DFT results

1. VCoSi (Pnma), -3% biaxial strain in the (100) plane: GGA-PBE longest distance from Co to its first shell of neighbours 2.308 Å, strain normal to the (100) plane 2.740 %
2. CoGe2 (cobalt digermanide) (Cmce), under biaxial strain of +1% in the (001) plane: GGA-PBEsol longest distance from Co to its first shell of neighbours 2.531 Å, strain normal to the (001) plane -0.667 %
3. ordered CoGe0.5Si0.5 (P21), under uniaxial strain of -1% in the [001] direction: GGA-PBE longest distance from Co to its first shell of neighbours 2.878 Å, mean transverse strain 0.284 %
4. RhCo2Ni (Pmm2), under uniaxial strain of +1.2% in the [010] direction: GGA-PBE longest distance from Co to its first shell of neighbours 2.619 Å, mean transverse strain -0.296 %
5. Mn2CoNiP2 (Pmn21): GGA-PBEsol longest distance from Co to its first shell of neighbours 2.715 Å